the reaction Si3H8* → SiH3SiH2SiH2* + H* on Ni/Si-terminated NiSi(111) precovered with 1.3 iPr-amd per nm² (1.54 nm² cell, iPr-amd: N,N'-diisopropylacetamidinate) was studied in rev-vdW-DF2 (remark: not checked against measurements; an adsorbed state may be short-lived; only a state on top of the layer, and a chemisorbed one may have been missed; it may split as it lands), where its ΔE of reaction with adsorbates at infinite separation equals -1.18 eV.
Within rev-vdW-DF2, the elementary step *Al(CH$_{3}$)$_{3}$Cl + *Rh(PF$_{3}$)$_{2}$ → *Rh(CH$_{3}$)(PF$_{3}$)$_{2}$ + *Al(CH$_{3}$)$_{2}$Cl on the Rh(100) surface (remark: this method puts whole depositions too far uphill; a ligand is bound by another atom than usual; a bond is so stretched that an adsorbate may be little more than its pieces) is found to have a ΔE of reaction with adsorbates at infinite separation of -1.33 eV.
Within r2SCAN+rVV10//rev-vdW-DF2, the reaction Al(CH3CH(CH2)CH3)(Cp)* → Al(CH3CH(CH2)CH3)* + (Cp)* on Al/Cu-terminated θ-CuAl2(101) (remark: this method puts whole depositions too far uphill) is found to have a ΔE of reaction with adsorbates at infinite separation of -0.21 eV.
Within RPBE//r2SCAN+rVV10, the reaction O-Al(iBu)2* → O-AlH(iBu)* + Me2C=CH2 (β-hydride elimination; following O-H* + Al(iBu)3 → O-Al(iBu)2* + isobutane; the grafted Al is bonded to one O and one OH of the surface) on α-cristobalite SiO$_{2}$(101) surface with 4.9 single silanol groups/nm² (calculated in a cell of 1.63 square nanometers) (remark: not checked against measurements) is found to have an energy of reaction including desorption of the gaseous product of 1.17 eV, a ΔE$_{rxn}$,sep at the best site found of 0.56 eV, a reaction energy with the products still adsorbed of 1.04 eV and a gaseous product desorption energy of 0.13 eV.